First-principles data

r²SCAN run on MnRhSn (space group P63/mmc) finished: B0 = 140 GPa
r2SCAN+U with independent particles and HSE06's gap run on Rh7Cr12AlO48 (space group R3), gap: HSE06, wavelength: 589, thickness: 30 finished: difference in optical absorption threshold between polarizations = 0.00 eV, absorption coefficient at 589 nm = 0.00 per μm, photovoltaic efficiency limit for an absorber thickness of 30 nm = 11.5 %, high-frequency dielectric constant ε∞ in the independent-particle approximation = 6.70
the Bethe-Salpeter equation (on r2SCAN's bands) run on ordered Ge0.5Si0.5F3 (space group C2/c) finished: S1 exciton binding energy (BSE) = 1.486 eV, energy of the first bright exciton relative to the lowest singlet exciton = 0.000 meV, splitting between the lowest singlet and the first non-dark singlet = 0.000 meV, total oscillator strength of the lowest bright exciton = 5.95 per nm³, lowest bright exciton oscillator strength for optimally polarised light = 17.9 per nm³, ΔEST = 2089.1 meV
r²SCAN run on MgPaCAs (space group P4/nmm) finished: B0 = 77 GPa
r²SCAN run on BiSn2Pt3 (space group Cmcm) finished: calculated density = 13.48 g/cm^3, E_hull (compound itself excluded from the hull) = 18 meV atom⁻¹, cohesive energy (E_coh) = 4.79 eV per atom, DOS at EF = 0.39 per eV per atom
r2SCAN+U+rVV10 run on nickel(IV) oxide (space group Pnma) finished: formation enthalpy = -0.64 eV per atom
HSE run on Cs7CuPb8 (space group Pa-3) finished: theoretical direct band gap = 0.96 eV, theoretical Eg^SOC = 0.72 eV
r²SCAN run on Nb2MoAl (space group P42/mmc) finished: volume = 16.6 Å³/atom
HSE run on ordered Sr0.5Ca0.5B6O4N4 (space group C2), temperature: 300 finished: Γ_4ph/Γ_total of heat-carrying modes (300 K, BTE, HSE06) = 15.1 %, mean free path above which phonons carry half of the heat at room temperature (Boltzmann transport, HSE06) = 10.5 nm
r2SCAN with spin-orbit coupling run on W2Sr3O3N4 (space group Fmm2) finished: r2SCAN spin splitting at the valence band maximum = 0.000 meV, linear spin-splitting coefficient at the valence band maximum (r2SCAN) = 0.00 eV Å, Rashba-like share of the spin pattern at the top of the valence band (r2SCAN meta-GGA) = 0.00 %, conduction-band-edge spin splitting calculated with r²SCAN = 313 meV, valley splitting at the valence band maximum (r2SCAN) = 0.000 meV
r²SCAN run on PtAg2O3 (space group C2/m) finished: calculated density = 9.13 g/cm^3, E_hull (compound itself excluded from the hull) = 41 meV atom⁻¹, cohesive energy (E_coh) = 3.66 eV per atom
r²SCAN run on Al5RhB6O18 (space group P-3) finished: G = 145 GPa, elastic modulus (E) = 359 GPa